Task: estimate the DFT (PBEsol) result for ordered Cd<sub>0.5</sub>Zn<sub>0.5</sub>Se (space group R3m) (remark: without LO-TO splitting).
Answer: highest optical phonon frequency at Γ 210 cm-1

Task: estimate the PET-MAD-S 1.6 (machine-learned potential) result for W2MoO9 (space group Cmmm) (remark: without LO-TO splitting).
Answer: highest optical phonon frequency at Γ 928 cm-1